formula & space group & method & result \\
\hline
lanthanum iridium platinum silicide La3Ir2Pt2Si4 & Immm, No. 71 & DFT (r2SCAN) & volume 19.9 Å³ per atom \\
cerium hafnium fluoride CeHfF7 & P21, No. 4 & r2SCAN+U & mean Bader basin volume (Ce) 17.2 Å³; mean Bader basin volume (Hf) 9.8 Å³; mean Bader basin volume (F) 16.4 Å³ \\
barium neodymium iron oxide BaNdFe2O5 & P4/mmm, No. 123 & r2SCAN+U & electrons per atom (filled shells, O 2p) 5.1; band centre from the valence band top (filled shells, O 2p) -4.00 eV \\
lanthanum rhodium copper antimonide La2RhCu3Sb4 & P-4m2, No. 115 & DFT (r2SCAN) & interband ε2 (3 eV) 12; interband ε2 (5 eV) 8.0 \\
Hf-Pt-Au-Zn compound Hf3Pt2AuZn3 & P-62m, No. 189 & DFT (r2SCAN) & absorption of a small sphere in water (400 to 700 nm) 13 μm²/μm³; absorption of a small sphere in water (700 to 1350 nm) 5.6 μm²/μm³ \\
PuHg3S2Cl6 & C2/m, No. 12 & r2SCAN+rVV10 shifted to the HSE06 gap & calculated onset above band gap 0.38 eV; onset of direct absorption at 10 per μm 3.75 eV; direct absorption at 589 nm 0.00 per μm; efficiency of an ideal solar cell 0.5 μm thick by direct absorption 12.7 % \\
potassium bismuth indium oxide K4BiIn3O8 & R-3m, No. 166 & DFT (r2SCAN) & electrons per atom (filled shells, K 3p) 5.9; band centre from the valence band top (filled shells, K 3p) -13.65 eV; electrons per atom (filled shells, Bi 6s) 1.7; band centre from the valence band top (filled shells, Bi 6s) -8.51 eV; electrons per atom (filled shells, Bi 6p) 1.4; band centre from the valence band top (filled shells, Bi 6p) -4.12 eV \\
nickel gold zinc nitride Ni6AuZnN2 & Fm-3m, No. 225 & DFT (r2SCAN) & electrons per atom (filled shells, Ni 3d) 8.8; band centre from the Fermi level (filled shells, Ni 3d) -1.74 eV; electrons per atom (filled shells, Au 5d) 9.7; band centre from the Fermi level (filled shells, Au 5d) -4.65 eV; electrons per atom (filled shells, Zn 3d) 10; band centre from the Fermi level (filled shells, Zn 3d) -7.30 eV \\
PtCaGeSi2 & I4mm, No. 107 & DFT (r2SCAN) & permittivity at 633 nm (ε1) 0.75; permittivity at 633 nm (ε2) 13 \\
potassium palladium bromide K2PdBr4 & P4/mmm, No. 123 & r2SCAN+rVV10 shifted to the HSE06 gap & calculated onset above band gap 0.99 eV; onset of direct absorption at 10 per μm 3.86 eV; direct absorption at 589 nm 0.00 per μm; efficiency of an ideal solar cell 0.5 μm thick by direct absorption 1.6 % \\
Ba-Rh-In compound Ba2Rh2In & Immm, No. 71 & DFT (r2SCAN) & interband ε2 (3 eV) 13; interband ε2 (5 eV) 3.7 \\
Nb2Te6I & P21/c, No. 14 & r2SCAN+rVV10 & calculated least direct gap with spin-orbit coupling 0.60 eV \\
francium manganese bromide Fr3MnBr5 & I4/mcm, No. 140 & r2SCAN+U+rVV10 & mean electron effective mass 0.33 electron masses \\
magnesium manganese oxide Mg4MnO5 & C2/m, No. 12 & r2SCAN+U & field gradient Vzz (Mn) 1.20 ×10²¹ V/m²; field gradient's asymmetry (Mn) 0.31; quadrupole coupling size (Mn) 9.59 MHz; highest NQR line (Mn) 2.82 MHz \\
Fe2Cu2La2Ba2O11 & P4mm, No. 99 & r2SCAN+U & nearest neighbours (Fe–O) 1.79 Å; nearest neighbours (Cu–O) 1.88 Å; nearest neighbours (La–O) 2.66 Å; nearest neighbours (Ba–O) 2.78 Å \\
Tl2RbClF2 & P21/m, No. 11 & r2SCAN+rVV10 & nearest neighbours (Tl–F) 2.38 Å; nearest neighbours (Rb–F) 2.73 Å; nearest neighbours (Tl–Cl) 2.93 Å \\